Relaxed structures from a DFT study of the gas-phase abstraction Ir(acac)(cod) + CH3 → Ir(CH3C(O)CHC(CH2)O)(cod) + CH4; acac: acetylacetonate, cod: 1,5-cyclooctadiene

They can include metastable forms and fragments. Learned potentials proposed many of the starting structures.

The reactants' complex (14 C, 22 H, 1 Ir and 2 O atoms, doublet), relaxed in ωB97X-D3(BJ):
39
pbc="F F F"
Ir 0.119 -0.022 0.08
C -4.163 0.573 0.591
H -4.097 1.617 0.933
H -5.02 0.463 -0.087
H -4.318 -0.054 1.482
C -2.855 0.189 -0.058
O -1.843 0.287 0.705
C -2.857 -0.242 -1.398
H -3.823 -0.258 -1.903
C -1.757 -0.731 -2.126
C -1.977 -1.257 -3.524
H -1.345 -0.687 -4.222
H -1.648 -2.307 -3.567
H -3.026 -1.189 -3.842
O -0.552 -0.797 -1.725
C 0.514 -0.297 2.126
H -0.441 -0.301 2.665
C 0.987 0.984 1.71
H 0.368 1.841 1.994
C 2.473 1.291 1.512
H 2.655 2.349 1.757
H 3.062 0.714 2.243
C 2.957 1.007 0.075
H 4.012 0.677 0.074
H 2.929 1.937 -0.51
C 2.086 -0.013 -0.64
H 2.083 0.07 -1.733
C 1.791 -1.298 -0.092
H 1.538 -2.086 -0.811
C 2.372 -1.77 1.24
H 3.339 -1.274 1.416
H 2.595 -2.846 1.177
C 1.398 -1.504 2.395
H 0.736 -2.375 2.517
H 1.933 -1.383 3.356
C -0.018 1.923 -0.828
H -0.977 2.363 -0.512
H -0.02 1.792 -1.922
H 0.792 2.61 -0.55
